Calculated properties

ωB97X-D3(BJ) run on transition state for protolytic elimination of CH3CHCH2 from Rh(CH2CHCH2)3 + (CH3)3CNH2 to form Rh((CH3)3CNH)(CH2CHCH2)2 in the gas phase, singlet reaction channel finished: Rh···C separation in the bond undergoing cleavage = 2.36 Å, Mayer bond order of the breaking Rh–C bond = 0.65, H···N separation in the bond undergoing cleavage = 1.45 Å, Mayer bond order of the breaking H–N bond = 0.28, forming Rh–N bond length = 2.11 Å, Mayer bond order of the developing rhodium–nitrogen bond = 0.50
ωB97X-D3(BJ) run on the gas-phase ligand exchange Rh(CH2CHCH2)3 + Al(C2H5)3 → Rh(CH2CHCH2)2(C2H5) + Al(CH2CHCH2)(C2H5)2 finished: bond length r(Rh–C) (reactant 1, reacting bond) = 2.13 Å, Mayer bond order of the reacting Rh-C bond in the first reactant = 1.77, Rh Hirshfeld charge (first reactant) = 0.39 e, internuclear distance of the reacting Al–C bond in the second reactant = 1.96 Å, Mayer bond order in reactant 2 of the Al–C bond involved in the reaction = 1.03, Hirshfeld charge on Al in the second reactant = 0.57 e
ωB97X-D3(BJ) run on transition state of the gas-phase ligand exchange Rh(CH2CHCH2)3 + SiH3N(CH3)2 → Rh(CH2CHCH2)2(N(CH3)2) + SiH3CH2CHCH2, step 2 of 2 along the singlet reaction coordinate finished: r_Rh–C (bond cleaved in the reaction) = 3.25 Å, MBO of the Rh–C bond that breaks in the reaction = 0.05, r_Si–N (bond cleaved in the reaction) = 2.94 Å, MBO of the Si–N bond that breaks in the reaction = 0.08, rhodium–nitrogen distance for the bond that the reaction forms = 2.02 Å, bond order (Mayer) of the Rh–N bond formed on going from reactants to products = 0.55
ωB97X-D3(BJ) run on gas-phase protolysis Rh(C2H4)2Cp + HI → Rh(C2H4)2I + CpH finished: bond length r(Rh–C) (reactant 1, reacting bond) = 2.20 Å, Mayer bond order of the reacting Rh-C bond in the first reactant = 1.83, Rh Hirshfeld charge (first reactant) = 0.37 e, internuclear distance of the reacting H–I bond in the second reactant = 1.61 Å, Mayer bond order in reactant 2 of the H–I bond involved in the reaction = 0.99
ωB97X-D3(BJ) run on gaseous RhMeCl, name: chloro(methyl)rhodium finished: Rh–C interatomic distance = 1.967 Å, Rh–Cl interatomic distance = 2.219 Å, C–Rh–Cl angle = 101 degrees
ωB97X-D3(BJ) run on post-reaction complex for the gas-phase silyl transfer Rh(CH2CHCH2)3 + SiH2Cl2 → Rh(CH2CHCH2)2(SiHCl2) + CH3CHCH2, in the singlet electronic state finished: r_Rh–C (bond cleaved in the reaction) = 2.24 Å, MBO of the Rh–C bond that breaks in the reaction = 1.10, r_H–Si (bond cleaved in the reaction) = 5.47 Å, MBO of the H–Si bond that breaks in the reaction = 0.00, rhodium–silicon distance for the bond that the reaction forms = 2.29 Å, bond order (Mayer) of the Rh–Si bond formed on going from reactants to products = 0.86
ωB97X-D3(BJ) run on metathesis reaction Rh(CH2CHCH2)3 + SiH2I2 → Rh(CH2CHCH2)2I + SiH2ICH2CHCH2 in the gas phase finished: bond length r(Rh–C) (reactant 1, reacting bond) = 2.13 Å, Mayer bond order of the reacting Rh-C bond in the first reactant = 1.77, Rh Hirshfeld charge (first reactant) = 0.39 e, internuclear distance of the reacting Si–I bond in the second reactant = 2.41 Å, Mayer bond order in reactant 2 of the Si–I bond involved in the reaction = 1.18, Hirshfeld charge on Si in the second reactant = 0.24 e
r2SCAN meta-GGA run on Cu (space group Fm-3m, cubic), substitutional-interstitial Rh-C pair (Rh on the Cu site), periodic simulation cell of 108 sites finished: Rh–C interatomic distance (most energetically favourable geometry identified) = 1.87 Å
ωB97X-D3(BJ) run on transition state of the gas-phase ligand exchange Rh(cod)Cp + Al(CH3)3 → Rh(CH3)(cod) + Al(CH3)2Cp, singlet path, step 1 of 2; cod: 1,5-cyclooctadiene finished: r_Rh–C (bond cleaved in the reaction) = 2.22 Å, MBO of the Rh–C bond that breaks in the reaction = 1.17, r_Al–C (bond cleaved in the reaction) = 1.99 Å, MBO of the Al–C bond that breaks in the reaction = 0.98, rhodium–carbon distance for the bond that the reaction forms = 3.00 Å, bond order (Mayer) of the Rh–C bond formed on going from reactants to products = 0.09
ωB97X-D3(BJ) run on the transition state of the gas-phase protolysis Rh(CH2CHCHCH2)Cp + N2H4 → Rh(CH2CHCHCH2)(NH2NH) + CpH, singlet path finished: Rh···C separation in the bond undergoing cleavage = 2.50 Å, Mayer bond order of the breaking Rh–C bond = 0.58, H···N separation in the bond undergoing cleavage = 1.37 Å, Mayer bond order of the breaking H–N bond = 0.31, forming Rh–N bond length = 2.03 Å, Mayer bond order of the developing rhodium–nitrogen bond = 0.84
ωB97X-D3(BJ) run on gas-phase ligand exchange RhCp(CO)2 + AlCl3 → RhCl(CO)2 + AlCpCl2 finished: bond length r(Rh–C) (reactant 1, reacting bond) = 2.23 Å, Mayer bond order of the reacting Rh-C bond in the first reactant = 1.68, Rh Hirshfeld charge (first reactant) = 0.21 e, internuclear distance of the reacting Al–Cl bond in the second reactant = 2.07 Å, Mayer bond order in reactant 2 of the Al–Cl bond involved in the reaction = 1.27, Hirshfeld charge on Al in the second reactant = 0.54 e
ωB97X-D3(BJ) run on transition state of the gas-phase ligand exchange Rh(CH2CHCHCH2)Cp + AlCl3 → Rh(CH2CHCHCH2)Cl + AlCpCl2, step 1 of 2 along the singlet reaction coordinate finished: r_Rh–C (bond cleaved in the reaction) = 2.20 Å, MBO of the Rh–C bond that breaks in the reaction = 1.20, r_Al–Cl (bond cleaved in the reaction) = 2.15 Å, MBO of the Al–Cl bond that breaks in the reaction = 0.94, rhodium–chlorine distance for the bond that the reaction forms = 2.89 Å, bond order (Mayer) of the Rh–Cl bond formed on going from reactants to products = 0.21
ωB97X-D3(BJ) run on the transition state of the gas-phase silylation Rh(CH2CHCHCH2)Cp + SiH4 → Rh(CH2CHCHCH2)(SiH3) + CpH, singlet path finished: Rh···C separation in the bond undergoing cleavage = 2.13 Å, Mayer bond order of the breaking Rh–C bond = 1.04, H···Si separation in the bond undergoing cleavage = 2.26 Å, Mayer bond order of the breaking H–Si bond = 0.14, forming Rh–Si bond length = 2.32 Å, Mayer bond order of the developing rhodium–silicon bond = 0.84
ωB97X-D3(BJ) run on intermediate in the gas-phase reaction Rh(CH2CHCH2)(CO)2 + SiH4 → Rh(SiH3)(CO)2 + CH3CHCH2, S = 0, its only reacting bonds being the original Rh–C and the newly formed Rh–Si finished: r_Rh–C (bond cleaved in the reaction) = 2.15 Å, MBO of the Rh–C bond that breaks in the reaction = 1.52, r_H–Si (bond cleaved in the reaction) = 2.33 Å, MBO of the H–Si bond that breaks in the reaction = 0.12, rhodium–silicon distance for the bond that the reaction forms = 2.34 Å, bond order (Mayer) of the Rh–Si bond formed on going from reactants to products = 0.83